Calculated properties

O vacancy near the o-HfO2(100)/a-SiO2 interface, o-HfO2, d = 5.8 Å from interface 1, 3 Hf neighbours
functional: hybrid DFT (HSE06)
remark: one site in one model; this method missed its lab check
optical (0 → -1) transition level above the o-HfO2 VBM: 6.12 eV
lattice relaxation energy following the vertical 0 → -1 transition: 0.80 eV
optical (-1 → 0) transition level above the o-HfO2 VBM: 4.40 eV
lattice relaxation energy following the vertical -1 → 0 transition: 0.92 eV
1D configuration coordinate offset ΔQ, charge states 0/-1: 3.1 amu^½ Å